Task: estimate the r2SCAN+rVV10 result for the reaction Mo(cht)(CO)3 → C10H7MoO3* + H* (by C-H scission; Mo(cht)(CO)3 = tricarbonyl(cycloheptatriene)molybdenum) at a full inhibitor layer of butanal (bound by butanal → C4H7O* + ½ H2; 4.0 per nm²), less one molecule per cell, on bare W(110) (1.48 nm² cell) (remark: not checked against measurements; no path to this product was searched; the inhibitors move aside, over an unknown barrier).
Answer: energy of the adsorbed products relative to the separated reactants -1.60 eV

Task: estimate the optB88-vdW//r2SCAN+rVV10 result for the reaction [C6H6N]* + HfCl4 → Cl* + [C6H6N]HfCl3 at a full inhibitor layer of aniline (bound by aniline + OH* → C6H6N* + H2O; 4.6 per nm²) on monoclinic HfO<sub>2</sub>(-111) hydroxylated to 2.3 OH/nm² at terminal sites and 2.3 OH/nm² at bridging sites (surface cell area 1.31 nm²) (remark: not checked against measurements).
Answer: energy of the adsorbed products relative to the separated reactants -0.43 eV and ΔE, separated reactants → separated products 0.49 eV

Q: What does rev-vdW-DF2//r2SCAN+rVV10 give for the reaction Hf(NMe2)4 → C8H23HfN4* + H* (by C-H scission; Hf(NMe2)4 = tetrakis(dimethylamido)hafnium) on H-covered Ru(0001) (1 ML, fcc sites) (surface cell area 1.01 nm²) (remark: not checked against measurements)?
A: The energy of the adsorbed products relative to the separated reactants is -0.21 eV.

Task: estimate the r2SCAN+rVV10 result for the reaction [C5H8N]* + Ru(tmm)(CO)3 → [C5H8N]Ru(tmm)(CO)2* + CO (Ru(tmm)(CO)3 = tricarbonyl(trimethylenemethane)ruthenium) at a full inhibitor layer of pentanenitrile (bound by BuCN → C5H8N* + ½ H2; 2.8 per nm²), less one molecule per cell, on clean TiN(100) surface (surface cell area 1.78 nm²) (remark: not checked against measurements).
Answer: energy of the adsorbed products relative to the separated reactants 0.64 eV and ΔE, separated reactants → separated products 0.43 eV

Q: What does optB88-vdW//r2SCAN+rVV10 give for the reaction N-[C6H12BO2]* + HfCl4 → N-HfCl3* + [C6H12BO2]Cl at a full inhibitor layer of pinacolborane (bound by HBpin + H* → BC6H12O2* + H2; 1.7 per nm²) on amorphous Si3N4 with 4.3 NH2 and 4.3 NH per nm² (1.16 nm² cell) (remark: not checked against measurements; its edge-sharing tetrahedra may be unusually reactive; one patch of a glass that a learned potential made; the slab has a lower form)?
A: The energy of the adsorbed products relative to the separated reactants is -1.21 eV and the ΔE, separated reactants → separated products is 0.03 eV.

Task: estimate the optB88-vdW//r2SCAN+rVV10 result for the reaction [C2H6N]* + Ru(EtCp)2 → EtCp* + [C2H6N]Ru(EtCp) (Ru(EtCp)2 = bis(ethylcyclopentadienyl)ruthenium) at a full inhibitor layer of (dimethylamino)trimethylsilane (bound by SiMe3(NMe2) → SiC3H9* + C2H6N*; 0.7 per nm²) on dehydrated a-SiO<sub>2</sub> (1.4 free OH nm⁻², strained and exposed Si) (surface cell area 1.45 nm²) (remark: not checked against measurements; one patch of a glass that a learned potential made; the slab has a lower form).
Answer: energy of the adsorbed products relative to the separated reactants 1.60 eV and ΔE, separated reactants → separated products 2.80 eV

Task: estimate the r2SCAN+rVV10 result for the reaction [C2H3O2]* + CoCp(CO)2 → [C2H3O2]Co(C5H5)(CO)* + CO (CoCp(CO)2 = dicarbonyl(cyclopentadienyl)cobalt) at a full inhibitor layer of acetic acid (bound by AcOH → C2H3O2* + ½ H2; 6.7 per nm²), less one molecule per cell, on clean (111) surface of copper (surface cell area 1.48 nm²) (remark: not checked against measurements).
Answer: energy of the adsorbed products relative to the separated reactants 1.11 eV and ΔE, separated reactants → separated products 1.14 eV

Task: estimate the optB88-vdW//r2SCAN+rVV10 result for the reaction C4H10N* + H2 → BuNH2 + H* at a full inhibitor layer of butylamine (bound by BuNH2 → C4H10N* + ½ H2; 5.9 per nm²) on clean (110) surface of molybdenum (surface cell area 1.54 nm²) (remark: r2SCAN+rVV10 missed its lab check on layers' densities and losses).
Answer: energy of the adsorbed products relative to the separated reactants -0.18 eV, ΔE, separated reactants → separated products 1.13 eV and product desorption energy 1.31 eV

Task: estimate the HSE06-D3(BJ)//r2SCAN+rVV10 result for the reaction RuCp2 → Ru(C5H5)* + C5H5* (RuCp2 = bis(cyclopentadienyl)ruthenium) on clean amorphous Al<sub>2</sub>O<sub>3</sub> (surface cell area 1.11 nm²) (remark: not checked against measurements; one patch of a glass that a learned potential made).
Answer: energy of the adsorbed products relative to the separated reactants 0.19 eV

Q: What does optB88-vdW//r2SCAN+rVV10 give for the reaction MoO2Cl2 → MoO2Cl* + Cl* at a full inhibitor layer of bis(dimethylamino)dimethylsilane (bound by SiMe2(NMe2)2 → SiC4H12N* + C2H6N*; 1.3 per nm²), less one molecule per cell, on bare cubic TaN(100), distorted (1.54 nm² cell) (remark: not checked against measurements; its electronic state is in doubt; other bonds change too; the ideal slab's distortion is peculiar to this cell)?
A: The energy of the adsorbed products relative to the separated reactants is -6.71 eV.

Task: estimate the ωB97M-V//r2SCAN+rVV10 result for the reaction HfCl4 → HfCl3* + Cl* at a full inhibitor layer of aniline (bound by aniline + OH* → C6H6N* + H2O; 3.3 per nm²), less one molecule per cell, on hydroxyl-covered hexagonal La<sub>2</sub>O<sub>3</sub>(0001) (OH coverage 10.0 nm⁻²) (surface cell area 1.20 nm²) (remark: not checked against measurements; other bonds change too; the inhibitors move aside, over an unknown barrier; the slab has a lower form; the surface has many forms, and lower ones may exist).
Answer: energy of the adsorbed products relative to the separated reactants -2.59 eV

Q: What does r2SCAN+rVV10 give for the reaction Ru(tmm)(CO)3 → Ru(tmm)(CO)2* + CO (Ru(tmm)(CO)3 = tricarbonyl(trimethylenemethane)ruthenium) at a full inhibitor layer of aniline (bound by aniline + OH* → C6H6N* + H2O; 2.7 per nm²), less one molecule per cell, on a-MoO<sub>3</sub> surface (4.1 OH nm⁻²) representing the native oxide of molybdenum (surface cell area 1.46 nm²) (remark: not checked against measurements; a structure isn't fully relaxed; one patch of a glass that a learned potential made)?
A: The energy of the adsorbed products relative to the separated reactants is 0.40 eV and the ΔE, separated reactants → separated products is 0.64 eV.

Task: estimate the rev-vdW-DF2//r2SCAN+rVV10 result for the reaction Mo(PhEt)2 → C16H19Mo* + H* (by C-H scission; Mo(PhEt)2 = bis(ethylbenzene)molybdenum) on W native oxide, modeled as a-WO<sub>3</sub> with 4.1 OH/nm² (surface cell area 1.46 nm²) (remark: not checked against measurements; one patch of a glass that a learned potential made).
Answer: energy of the adsorbed products relative to the separated reactants -0.21 eV

Task: estimate the RPBE//r2SCAN+rVV10 result for the reaction HfCp2Cl2 → Hf(C5H5)2Cl* + Cl* (HfCp2Cl2 = dichlorobis(cyclopentadienyl)hafnium) on disordered RuO2 layer on Ru(0001), with 3.8 OH per nm² (a model of ruthenium's native oxide) (1.57 nm² cell) (remark: not checked against measurements; its electronic state is in doubt; one patch of a glass that a learned potential made).
Answer: energy of the adsorbed products relative to the separated reactants 0.58 eV

Task: estimate the optB88-vdW//r2SCAN+rVV10 result for the reaction Mo(NMe2)3* + H2 → MoH(NMe2)2* + HNMe2 on O-Mo(NMe2)3* on amorphous TiO<sub>2</sub> (4.1 OH nm⁻²) formed from Mo(NMe2)4 and O-H* by HNMe2 elimination (surface cell area 1.46 nm²) (remark: not checked against measurements; its electronic state is in doubt; one patch of a glass that a learned potential made; the precursor's own reaction is doubtful).
Answer: ΔE, separated reactants → separated products 1.73 eV and product desorption energy 1.70 eV

Task: estimate the optB88-vdW//r2SCAN+rVV10 result for the reaction N-H* + HfCp(NMe2)3 → N-Hf(C5H5)(NMe2)2* + HNMe2 (HfCp(NMe2)3 = (cyclopentadienyl)tris(dimethylamido)hafnium) on Si(100)-(2×1), with one NH2 and one H on each dimer, and every NH2 on the same side of the row (1.18 nm² cell) (remark: not checked against measurements).
Answer: energy of the adsorbed products relative to the separated reactants -0.93 eV, ΔE, separated reactants → separated products -0.74 eV and product desorption energy 0.19 eV